DFT results

A sheet of Zn2NBr was studied in PBEsol+SOC, where its computed smallest direct gap equals 0.584 eV. Sn2PbSi [P21/m] was studied in MACE-MPA-0 (machine-learned potential), where its shear modulus (Hill average) equals 9.04 GPa, its Young's modulus (Hill average) equals 24.95 GPa, its Poisson's ratio (Hill average) equals 0.380, its longitudinal speed of sound in a polycrystal equals 2.803 km/s, its transverse speed of sound in a polycrystal equals 1.234 km/s and its elastic Debye temperature equals 129.2 K.